Calculated properties

According to HSE06, cubic GeTe in P213 has a calculated lowest direct bandgap of 1.33 eV. According to r2SCAN, LaAgAu in Pnma (no spin) has a crystal density of 10.17 g/cc, an atomization energy per atom of 4.04 eV/atom and a DOS at the Fermi level of 0.609 per eV per atom. At the r2SCAN level, scheelite-type LiBiF4 (gap: HSE06, wavelength: 589, thickness: 500) shows a calculated E_P at the smallest direct gap of 0.40 eV. According to r2SCAN+U, orthorhombic BaSrVO4 in Cmcm has an atomic volume of 14.3 Å^3/atom. According to r2SCAN+D4, tetragonal LuTeF7 in P4212 has an atomic volume of 13.7 Å^3/atom. According to r2SCAN+U, cubic Cs2PbMnF6 in Fm-3m has a calculated bandgap of 3.98 eV. According to r2SCAN+rVV10, monoclinic ScCr2O3Cl3 in P21/m has an atomic volume of 16.7 Å^3/atom. According to r2SCAN, tetragonal ZrIn3 in I4/mmm has a crystal density of 8.08 g/cc, a signed distance to the hull of all other phases (positive above) of -15 meV/atom, an atomization energy per atom of 3.56 eV/atom and a DOS at the Fermi level of 0.32 per eV per atom. According to r2SCAN, hexagonal TaVNi2Sn2 in P63/mmc has a largest site-resolved magnetic moment of 1.91 μ_B, a μ_0M of 0.27 T, a magnitude of the spin polarization at the Fermi level of 31 % and a FM stabilisation energy against the most favourable competing order of 70 meV per magnetic atom. According to HSE06, TlCdHfF7 in Cmcm has a calculated bandgap of 6.36 eV. According to r2SCAN, hexagonal CsH in P63/mmc has a magnetic moment per atom of 0.00 μ_B/atom. According to r2SCAN+rVV10, monoclinic TaI3Br in Cm has a calculated lowest direct bandgap of 0.99 eV. According to PBE, monoclinic NaBH4 in Cc has a crystal density of 0.98 g/cc and an atomization energy per atom of 3.06 eV/atom. Experimentally, NaBH4 (phase not stated) has a density of 1.07 g/cm³ (298 K, cubic crystals). According to DFT (HSE06), rhombohedral CaCrF6 in R-3 has a HSE06 starting-point band gap for G0W0 of 3.23 eV. According to HSE06, TlHgF3 in P63mc has a magnetic moment per atom of 0.00 μ_B/atom. At the r2SCAN+rVV10 level, monoclinic AcSn2Br7 in P21/m shows a heat of formation of -1.43 eV/atom. At the HSE06 level, Lu2Mo3O12 in Fmm2 shows a calculated bandgap of 4.24 eV. At the r2SCAN level, Mn6Ni16Si7 in Fm-3m shows a magnetic moment per atom of 0.00 μ_B/atom. According to HSE06, tetragonal Cu2WSe4 in I-42m has a calculated lowest direct bandgap of 2.28 eV. At the r2SCAN+rVV10 level, Rb2KCuCl6 in P21/c shows a heat of formation of -1.63 eV/atom. According to r2SCAN+rVV10, NaMo2O4 in Pnma has a magnetic moment per atom of 0.00 μ_B/atom. According to r2SCANh, tetragonal ZnGaBS4 in I-4 has a calculated bandgap of 3.80 eV. At the r2SCAN+U level, CdI2-type MnI2 shows a heat of formation of -0.86 eV/atom. As measured, it has a formation enthalpy of -59 kcal/mol (298 K). At the PBE level, NdGa in Cmcm shows a crystal density of 6.70 g/cc, a signed distance to the hull of all other phases (positive above) of -30 meV/atom and a DOS at the Fermi level of 0.99 per eV per atom. According to G₀W₀@r2SCAN, tetragonal Tl2TeI2Cl4 in I4/m has a smallest direct quasiparticle gap from G0W0 on top of r2SCAN of 3.49 eV and a minimum direct gap minus fundamental gap from G0W0 on top of r2SCAN of 0.38 eV. At the r2SCAN+U level, tetragonal MnF4 in P-421m shows a crystal density of 3.70 g/cc. At the r2SCAN level, cubic La3CBi in Pm-3m shows a crystal density of 7.43 g/cc, an atomization energy per atom of 4.98 eV/atom and a DOS at the Fermi level of 0.74 per eV per atom. According to PBE, triclinic PbCuF8 in P-1 has a heat of formation of -1.40 eV/atom. At the HSE06 level, rhombohedral ordered Na0.5Li0.5MgF3 in R3 shows a calculated bandgap of 9.58 eV. At the DD-RSH-CAM with spin-orbit coupling level, orthorhombic ordered ZnTe0.75S0.25 in Pmn21 shows a calculated bandgap of 2.62 eV. At the PBE level, rhombohedral NiMo2O7 in R-3 shows an atomic volume of 19.2 Å^3/atom. According to HSE06, rhombohedral Bi2HgTiO6 in R3 has an atomic volume of 14.6 Å^3/atom.